Computed values

crystal	space group	case	functional	remark	result
the gas-phase dissociation FeF(CO)3⁺ → Fe(CO)3⁺ + F	-	-	ωB97M-V//ωB97X-D3(BJ)	not checked against measurements	ΔE of dissociation at 0 K 3.93 eV
amorphous In-Ga-Zn oxide (In:Ga:Zn = 5:1:6)	-	O atom (bonded to 1 In, 2 Ga and 1 Zn; 2.87 Å from the defect) at an O vacancy holding one H (charge +1; as H on metal; the missing O was bonded to 1 In, 1 Ga and 1 Zn; nearest metals Ga at 1.8 Å, Zn at 2.0 Å, In at 2.5 Å, Zn at 3.3 Å and In at 3.8 Å)	LAK on r²SCAN geometries	such values missed their lab check; a learned potential made the glass	¹⁷O C_Q 2.70 MHz
c-BN	-	Mg_B defect, in the growth that favours it most, with chemical potentials relative to the elements of -0.85 eV for Mg and -1.6 eV for B	r²SCAN with HSE06 band edges + a polaron self-interaction correction	not converged with the cell's size; not checked against measurements	ΔEf(q = 0) with the Fermi energy at the VBM 6.07 eV
4H-SiC	-	Mg_Si defect, in its lowest form at each charge	r²SCAN	not checked against measurements	(−/2−) double acceptor level above the valence band 0.93 eV; pressure coefficient of the (-1/-2) charge transition level with respect to the valence band edge 2 meV/GPa; pressure coefficient of the depth of the (-1/-2) charge transition level below the conduction band edge 0 meV/GPa
gaseous GeF4(PH3)	-	name: tetrafluoro(phosphine)germanium	binary-encounter-Bethe (BEB) theory on Hartree-Fock orbitals with an ωB97M-V threshold	not checked against measurements	total electron ionization cross section at 100 eV 9.84 Å²; total electron ionization cross section at 200 eV 8.65 Å²; total electron ionization cross section at 500 eV 5.53 Å²; total electron ionization cross section at 1000 eV 3.47 Å²
Li5Tl2	R-3m	r2SCAN structure	LAK	-	vF (Fermi-surface average) 9.19 ×10⁵ m/s
amorphous InGaZnO4 (cooled at 270 K/ps)	-	O atom (bonded to 2 In, 1 Ga and 1 Zn at 1.86 to 2.35 Å), defect-free, quenched sample 3	HSE06 on r²SCAN geometries	such values missed their lab check; a learned potential made the glass	¹⁷O C_Q -1.88 MHz
diamond cubic Si	-	Feᵢ-Hᵢ pair, charge +2, Cs symmetry	r²SCAN	further local modes may be missing	⟨d(H–Si)⟩ (defect H, 2 neighbors, 64-site cell, 1 k-point) 1.590 Å; total spin magnetic moment 3 Bohr magnetons
gas-phase oxidative addition Ru(CH3)Cp(CO) + SiH4 → RuH(SiH3)(CH3)Cp(CO)	-	-	PW6B95-D3(BJ)//ωB97X-D3(BJ)	the same calculation in ωB97M-V missed its lab check on transition metals' reaction enthalpies; the bond is only partly broken in the product	enthalpy change from reactants to products at 298 K -141.5 kJ/mol
N occupying the oxygen site in amorphous 2:3:1 In-Ga-Zn oxide	-	mean over sites	HSE06 (relaxed in HSE06)	a learned potential made the glass; not checked against measurements, and a related check on crystals missed; the RPA puts such levels lower in energy	(+/−) transition level below the conduction band 1.06 eV
RuO₄ adsorbate on a dried a-SiO₂ slab with strained, exposed Si and 1.4 free OH groups/nm²	-	coverage 0.69 per nm², intact	r²SCAN+rVV10	this method missed its lab check; one small patch, and a learned potential made the glass; the surface is metastable, as it has a lower form	electronic adsorption energy ΔE_ads, exothermic negative -0.91 eV
GeMe4 adsorbed on bare Cu(111)	-	coverage 1.14 per nm², intact	r²SCAN+rVV10	-	net Bader charge of the adsorbate -0.04 e; change in surface work function due to the adsorbate -0.46 eV